Simulation summary

At the DFT (LDA) level, Ru3Ga (Fm-3m) shows a density of states within about 0.2 eV of the Fermi energy of 1.083 states/eV per atom, an average electron speed at the Fermi level of 2.111 10⁵ m/s, a spin polarisation of the electronic states near the Fermi level of 1.01 %, a G_H of 40.00 GPa, a VRH-averaged elastic modulus E of 114.6 GPa and a stiffness matrix element C11 of 285.2 GPa.
At the DFT-PBEsol level, Cd2PbS3 (P63mc) (remark: doubtful: two programs disagree under PBEsol) shows a CBM effective mass of 0.57 m₀.
At the PET-OMAD-S (machine-learned potential) level, CaYSi2 (Amm2) shows a G_H of 49.47 GPa, a VRH-averaged elastic modulus E of 120.6 GPa, a VRH Poisson's ratio of 0.219, an isotropic aggregate V_P of 6.233 km s⁻¹, a transverse elastic wave velocity in the polycrystal of 3.740 km s⁻¹ and a Debye temperature (elastic) of 441.4 K.
At the DFT-PBEsol level, Sc2SeTe (P6_3/mmc) (remark: without LO-TO splitting) shows a maximum zone-center phonon frequency (no LO-TO splitting) of 256 1/cm.
At the r2SCAN+D3(BJ) level, Ti2PtS4Se2 (P3m1) shows a D_calc of 5.287 g/cc, a mean distance to the closest neighbouring atom of 2.439 angstrom, a length of lattice vector a of 3.503 angstrom, a c-axis lattice parameter of 17.05 angstrom and an avg. NN distance at the Ti site (6 neighbors) of 2.466 angstrom.
According to r2SCAN+rVV10, PdNi2Ge4 (R-3m) has a density of states within about 0.2 eV of the Fermi energy of 0.311 states/eV per atom.
At the DFT-PBEsol level, AgGe (Cmcm) shows a room-temperature resistivity of 16.9 μΩ·cm.
At the DFT-PBEsol level, Cd2Hg2ZnTe5 (R3m) (remark: doubtful) shows a lattice thermal conductivity κ_L along c at 300 K of 1.132 W/m·K.
According to DFT-PBEsol, C54 TiSi2 (Fddd) (+2.4% uniaxial strain along [001]) (remark: doubtful) has a strain energy per atom of 9.135 meV per atom.
At the DFT-HSE06 level, Zn3SSe2 (I-4m2) shows a calculated band gap E_g of 2.66 eV.
At the DFT-PBEsol level, Ir2SbAsSe2 (P2_1) (uniaxial [001] strain of -0.75%) shows an atomic volume of 18.5 Å³ per atom.
At the DFT-r2SCAN level, tetragonal BaO2 (I4/mmm) (-1.5% uniaxial strain along [110]) shows a strain energy per atom of 1.854 meV per atom and a longitudinal stress in uniaxial tension (+) or compression (−) of -2.212 GPa.